Computed values

GAM run on triclinic LiCdBO3 [P-1], (110) slab, 13.1 Å film (remark: doubtful: it includes the strain energy of another functional's geometry) finished: γ_surf = 1.0 J/m²